First-principles data

compound  symmetry  system  functional  remark  defect formation energy [eV]
LaY14Zr  P4/mmm  neutral La-on-Y antisite (site 3 of 5), 32-atom cell, from the pure elements  HSE06 hybrid DFT  doubtful: it includes the strain energy of another functional's geometry  -0.04
AlFeO4  I4_1md  neutral Al monovacancy (V_{Al}), 36-atom simulation cell, with respect to the elemental phases  r²SCAN+rVV10  not the ground state  12.75
Bi9La2Ca  P4/mmm  neutral B in an interstitial position (B_{i}), 24-atom simulation cell, with respect to the elemental phases  HSE06 hybrid DFT  doubtful: it includes the strain energy of another functional's geometry  2.46
LaZrGe  I4/mmm  neutral Ge vacancy, 30-atom cell, from the pure elements  vdW-DF-cx  doubtful: it includes the strain energy of another functional's geometry  3.53
Al3Ga3As2Sb4  Pmm2  neutral Al monovacancy (V_{Al}) (next to 2 As and 2 Sb), 24-atom simulation cell, with respect to the elemental phases  r2SCAN meta-GGA  doubtful  2.93
Sb3AsS6  -  neutral S vacancy (site 5 of 6) in a sheet, 40-atom cell, from the pure elements  HSE06 hybrid DFT  doubtful: it includes the strain energy of another functional's geometry  1.19
Y2ScGaN4  C2/m  neutral Ga-on-Y antisite, 32-atom cell, from the pure elements  r2SCAN meta-GGA  -  3.36
GaCa5Ge2  I4/mcm  neutral Ga monovacancy (V_{Ga}), 32-atom simulation cell, with respect to the elemental phases  HSE06 hybrid DFT  doubtful: it includes the strain energy of another functional's geometry  0.95
NiMg  P6_3/mmc  neutral Mg-on-Ni antisite defect (Mg_{Ni}), 36-atom simulation cell, Ni-rich chemical potentials  DFT (PBEsol)  -  1.00
SnLa4SbSe2  P2/m  neutral Sb-on-Se antisite defect (Sb_{Se}) (site 1 of 2), 32-atom simulation cell, with respect to the elemental phases  r2SCAN meta-GGA  -  1.65
NiFe5Hf6  Immm  neutral Hf-on-Fe antisite defect (Hf_{Fe}) (site 2 of 3), 24-atom simulation cell, with respect to the elemental phases  r2SCAN meta-GGA  -  2.73
Hf4NbC2N3  Cm  neutral Hf vacancy (site 4 of 4), 30-atom cell, from the pure elements  HSE06 hybrid DFT  doubtful: it includes the strain energy of another functional's geometry  3.91
Au2Pd7  P-31m  neutral Pd-on-Au antisite defect (Pd_{Au}), 27-atom simulation cell, Au-rich chemical potentials  r2SCAN meta-GGA  -  0.19
Ga3Rh2Ru  P4/mmm  neutral Ru-on-Rh antisite defect (Ru_{Rh}), 24-atom simulation cell, with respect to the elemental phases  PET-OMat-S (machine-learned potential)  -  0.74
HfPd2In  P4/mmm  neutral Hf-on-In antisite, 32-atom cell, from the pure elements  r2SCAN meta-GGA  -  0.11
La2Rh3Ge  R-3m  neutral Rh vacancy, 24-atom cell, from the pure elements  OFR2  doubtful: it includes the strain energy of another functional's geometry  1.92